At the r²SCAN level, full-Heusler Co2TiGe shows a shear modulus of 99 GPa and a Young's modulus of 256 GPa.
At the r²SCAN level, Sc5Pt4Ge6 (Immm) shows a shear modulus of 63 GPa and a Young's modulus of 164 GPa.
At the r²SCAN level, Ba2LuTaO6 (Fm-3m) shows a shear modulus of 97 GPa and a Young's modulus of 241 GPa.
At the r²SCAN level, Sc2Co3Si5 (#15) shows a shear modulus of 90 GPa and a Young's modulus of 229 GPa.
According to r²SCAN, Ni7As (#225) has a shear modulus of 82 GPa and a Young's modulus of 217 GPa.
At the r²SCAN level, Cu2HgGeTe2Se2 (C2) shows a shear modulus of 23 GPa and a Young's modulus of 62 GPa.
At the r²SCAN level, Ba2LaNi3O7 (#47) shows a shear modulus of 66 GPa and a Young's modulus of 170 GPa.
According to r²SCAN, Ta2Mo2C3 (#166) has a shear modulus of 144 GPa and a Young's modulus of 372 GPa.
According to r2SCAN+rVV10, Tl2Sb3Te6 (#166) has a shear modulus of 9 GPa and a Young's modulus of 26 GPa.
According to r²SCAN, Cs2HfTe3 (#15) has a shear modulus of 6 GPa and a Young's modulus of 15 GPa.
At the r2SCAN+U level, La3VO6 (#36) shows a shear modulus of 45 GPa and a Young's modulus of 120 GPa.
At the r²SCAN level, Y3Rh3Ga8 (Immm) shows a shear modulus of 56 GPa and a Young's modulus of 143 GPa.
At the r2SCAN+U level, Gd2Mo4O15 (#14) shows a shear modulus of 25 GPa and a Young's modulus of 64 GPa.
At the r²SCAN level, SrGe4O9 (#150) shows a shear modulus of 44 GPa and a Young's modulus of 114 GPa.
At the PBEsol level, YMg2In3 (Pmmm) shows a shear modulus of 23 GPa and a Young's modulus of 59 GPa.
According to r2SCAN+rVV10, ordered GaTe0.25Se0.75 (#8) has a shear modulus of 18 GPa and a Young's modulus of 46 GPa.
At the r2SCAN+rVV10 level, InGa3Te4 (P63mc) shows a shear modulus of 16 GPa and a Young's modulus of 40 GPa.
At the r2SCAN+rVV10 level, ScAsS (#62) shows a shear modulus of 64 GPa and a Young's modulus of 157 GPa.
At the r²SCAN level, ordered Ga1.5Al0.5O3 (#148) shows a shear modulus of 115 GPa and a Young's modulus of 296 GPa.
According to r²SCAN, Sc2MgGa2 (#127) has a shear modulus of 50 GPa and a Young's modulus of 123 GPa.
According to r2SCAN+rVV10, tin selenohypodiphosphate (#7) has a shear modulus of 14 GPa and a Young's modulus of 34 GPa.
According to r2SCAN+rVV10, CdGa2SnAs4 (#121) has a shear modulus of 34 GPa and a Young's modulus of 87 GPa.
According to r2SCAN+D4, Ag10Si4O13 (#2) has a shear modulus of 16 GPa and a Young's modulus of 45 GPa.
According to r2SCAN+rVV10, CoAl6Ge2 (#189) has a shear modulus of 59 GPa and a Young's modulus of 148 GPa.